NbPdTe5 [Cmcm] | r2SCAN+rVV10 | bulk elastic modulus 35 GPa
Th2N2Po [I4/mmm] | an optimally tuned hybrid (PBE-based) | SR exact-exchange weight from optimal tuning 29.0 % | spread of the WF selected for tuning 3.92 Å²
L10 NiCu | DFT-r2SCAN | net spin moment 0.18 Bohr magnetons per atom
YMnFeO4 [Pnma] | DFT-r2SCAN | D_calc 4.83 g cm⁻³ | formation energy ΔEcp relative to the most competing phases 44 meV per atom | cohesive energy of the solid 5.87 eV atom⁻¹
PdSn2 [Fm-3m], (110) surface | DFT-PBEsol | work function φ 4.44 eV
CaEr4Sb4Te [I4/mmm] | DFT-r2SCAN (remark: 4f moments left out) | net spin moment 0.00 Bohr magnetons per atom
Cs2ZrSnTe4 [Pbcm] | r2SCAN+rVV10 | bulk elastic modulus 31 GPa
CuV3N2 [P-6m2] | DFT-r2SCAN | shear modulus 76 GPa | Young's modulus E 203 GPa
tetragonal Ba2YCu3O6 | r2SCAN+U | largest atomic magnetic moment 0.59 μB | saturation magnetic polarisation Js 0.00 T | magnetic energy difference ΔE = E_other − EFM (lowest-energy other order) -173 meV per magnetic atom [measured: ordered moment = 0.64 μB (single crystal, for Cu, neutron diffraction)]
Ti5Ge4 (021) surface [Pnma] | DFT-r2SCAN | surface energy γ 1.85 J/m^2
NaIrSi2 [Cmcm] | DFT-r2SCAN | formation enthalpy -0.36 eV atom⁻¹
ZnSc3InGa4TiO15 [P21] | DFT-r2SCAN | volume per atom 10.9 Å3/atom